Simulation summary

Crystal  Space group  Theory  Centre of the most intense infrared absorption band [1/cm]  Absolute infrared intensity of the most intense band [km/mol]  Summed IR intensity ΣI_IR [km/mol]  Maximum polar LO phonon wavenumber [1/cm]
monoclinic SrSeO3  P21/c, #14  r2SCAN  740  660  2391  857
MnAl2O4 spinel  Fd-3m, #227  PBEsol+U  452  3248  5034  788
monoclinic AgAlTeS  Cc, #9  r2SCAN+rVV10 and r2SCAN  429  398  1301  466
monoclinic Sr2Ga2SiO7  P21, #4  r2SCAN  996  597  6661  1033
orthorhombic CdBeSe2  Pna21, #33  r2SCAN  420  264  1420  517
cubic Ru2ZrSi  Fm-3m, #225  r2SCAN  217  4879  4886  313
monoclinic PtGeSe3  C2/m, #12  r2SCAN+rVV10 and r2SCAN  252  154  365  308
Al4GeS7  Pmn21  r2SCAN  410  1156  5880  553
rhombohedral SnSbAsSe  R3m, #160  r2SCAN+rVV10 and r2SCAN  155  239  303  255
In2GeTe4  I-4  r2SCAN+rVV10 and r2SCAN  157  372  1040  177
rutile MnF2  P42/mnm, #136  r2SCAN+U and HSE06  358  340  755  495
monoclinic Sm2(CN2)3  C2/m, #12  r2SCAN  2086  12372  16265  2249
post-titanite CaGe2O5  -  r2SCAN  487  921  5676  789
monoclinic BaAgAuF6  C2, #5  r2SCAN  582  368  1640  624
Cs2SiS3  C2/m  r2SCAN+rVV10 and r2SCAN  491  602  1615  618
rhombohedral KLaO2  R-3m, #166  r2SCAN  201  2175  2727  490
rhombohedral SrC2O2N2  R3c, #161  r2SCAN  1506  993  4994  1601
monoclinic Li2CrCl4  C2/m, #12  r2SCAN+U and HSE06  52  419  1767  372
orthorhombic Li2O2  Pnma, #62  r2SCAN  273  368  1306  873
SnHPO3  Cc  r2SCAN+rVV10 and r2SCAN  1019  715  4528  2455
Na5Dy4Si4O16F  I-4  r2SCAN  933  3418  17472  1039
orthorhombic Cu2SiS3  Imm2, #44  r2SCAN  314  747  1818  588
Cu2CdSiTe2Se2  Fmm2  r2SCAN+rVV10 and r2SCAN  355  340  1270  392
CsGdS2  P63/mmc  r2SCAN+rVV10 and HSE06  173  1123  1446  288
cotunnite (PbCl2)  Pnma, #62  r2SCAN+rVV10 and r2SCAN  71  246  715  226
trigonal Mg2In2SeS4  P-3m1, #164  r2SCAN+rVV10 and r2SCAN  246  1749  3188  405
Ba2TmRuO6  Fm-3m  r2SCAN and HSE06  535  6415  12591  716
Ba4Bi2S  I4/mmm  r2SCAN+rVV10 and r2SCAN  281  752  1910  293
orthorhombic Ge3O4  Pbam, #55  r2SCAN  375  1989  5905  691
olivine-type NaLuGeO4  -  r2SCAN  649  521  3895  861
Co(VO)2(PO4)2·4H2O  P-1  r2SCAN+U and HSE06  3509  7923  25505  3598
Ca2MgWN4  Pmn21  r2SCAN  652  1813  7674  926